DFT results

compound; space group; case; method; remark; substitution energy E_sub [eV]
tetragonal CaO4W; I4_1/amd, no. 141; Ta on the W site (Ta_W), 1/6 substitution; optB88-vdW; doubtful: it includes the strain energy of another functional's geometry; 0.8
orthorhombic BrN3Pb; Pnma, no. 62; C on the N site (C_N) (site 3 of 3), 1/24 substitution; PBEsol; -; 2.7
A15 Mo3Ge; Pm-3n; Au substituting for Mo, 1 in 24; PBEsol; -; 2.5
tetragonal Ca2Cu4Ge3Zn; P-4m2, no. 115; Ga on the Zn site (Ga_Zn), 1/4 substitution; r²SCAN; -; -0.3
rhombohedral AuSbSn; R3, no. 146; Pt on the Au site (Pt_Au) (site 1 of 3), 1/12 substitution; r2SCAN+SOC; -; -0.8
orthorhombic C6Si5Sn; Pmm2, no. 25; Bi on the Sn site (Bi_Sn), 1/6 substitution; r2SCAN-L; doubtful: it includes the strain energy of another functional's geometry; 2.9
monoclinic InN8ScY6; P2/m, no. 10; P on the N site (P_N) (site 3 of 4), 1/16 substitution; r2SCAN+D3(BJ); -; 2.0
hexagonal AgSiSr; P6_3/mmc, no. 194; Ca on the Sr site (Ca_Sr), 1/8 substitution; optB88-vdW; doubtful: it includes the strain energy of another functional's geometry; 0.1
Nb4ZnSnC2; P-6m2; Cd substituting for Zn, 1 in 4; PET-OMat-S (machine-learned potential); -; 0.3
chalcopyrite AgAlS2; -; Sc on the Ag site (Sc_Ag), 1/8 substitution; HSE06; -; 0.1
orthorhombic Ag3AsS4; Pmn2_1, no. 31; Br on the S site (Br_S) (site 1 of 3), 1/16 substitution; LDA; doubtful: it includes the strain energy of another functional's geometry; -0.2
3R-AgInO2; -; Lu on the In site (Lu_In), 1/7 substitution; r²SCAN; -; -4.7
orthorhombic Ca2Pt3Si4Ti; C222, no. 21; Pd on the Pt site (Pd_Pt) (4-fold site), 1/9 substitution; r²SCAN; -; 0.8
monoclinic Ge2Sn3; Cm, no. 8; In on the Ge site (In_Ge) (next to 3 Ge and 1 Sn), 1/12 substitution; PBEsol; -; 0.0
hexagonal At3CaCs; P6_3/mmc, no. 194; Ba on the Cs site (Ba_Cs), 1/6 substitution; r²SCAN; doubtful: a reported test of magnetic order or of stability may not show what is said of it; 1.7
trigonal In3Pd2; P-3m1, no. 164; Cu on the In site (Cu_In) (11-fold site), 1/18 substitution; vdW-DF; doubtful: it includes the strain energy of another functional's geometry; 0.4